Compound; Symmetry; Functional; Lowest optical phonon at the zone centre (negative if imaginary) [cm⁻¹]
cubic Mg2AlNbO6; No. 225; BEEF-vdW; -312.1
rhombohedral BiSb2Te4; No. 166; r²SCAN+rVV10; 38.17
orthorhombic Cu3ClI2; No. 44; GGA-PBEsol; 40.67
MgCdSnPbS4; I-4; PET-OMat-S (machine-learned potential); 48.31